| formula | case | theory | local magnetic moment in the atomic spheres of the F at 7.1 fs [μB] | local magnetic moment in the atomic spheres of the F at 15.41 fs [μB] | local magnetic moment in the atomic spheres of the F at 25.5 fs [μB] | local magnetic moment in the atomic spheres of the F at 37.41 fs [μB] | local magnetic moment in the atomic spheres of the F at 50.8 fs [μB] |
|---|---|---|---|---|---|---|---|
| initially bare Mo(100), then modified (added F: 20.2 per nm²) | recoil ejection of F from the surface, kick along the outward normal to the F atom, which has 1 F-Mo bond to the surface and is outermost, 0.79 nm² cell at 0 K, one trajectory after a recoil of 6.081 eV | r2SCAN molecular dynamics | 0.01 | 0.18 | 0.34 | 0.43 | 0.51 |